Simulation summary

| compound | symmetry | method | remark | result | expt. |
|---|---|---|---|---|---|
| Ba2V2OSe2F2 | I4/mmm | HSE06 | - | electronic part of the relative permittivity (ε_el) 4.71; optical refractive index 2.17; optical anisotropy Δn 0.260; reflectivity below the band gap 0.136; electronic polarizability 22.7 Å³ per formula unit | - |
| Y2MgHfO6 | P21/c | HSE06 | - | electronic part of the relative permittivity (ε_el) 3.84; optical refractive index 1.96; optical anisotropy Δn 0.049; reflectivity below the band gap 0.105; electronic polarizability 14.1 Å³ per formula unit | - |
| Cu2SiO3 | Imm2 | r2SCAN | has imaginary modes | electronic part of the relative permittivity (ε_el) 4.64; optical refractive index 2.15; optical anisotropy Δn 0.178; reflectivity below the band gap 0.134; electronic polarizability 8.69 Å³ per formula unit; highest infrared-active longitudinal optical mode frequency 1040 cm^-1 | - |
| MnCl2·2H2O | C2/m | r2SCAN+U+rVV10 and HSE06 | has imaginary modes | electronic part of the relative permittivity (ε_el) 2.70; ionic dielectric constant 4.57; optical refractive index 1.64; optical anisotropy Δn 0.101; reflectivity below the band gap 0.059; electronic polarizability 9.82 Å³ per formula unit | refractive index = 1.611 (at 589 nm, middle principal value, 293 K) |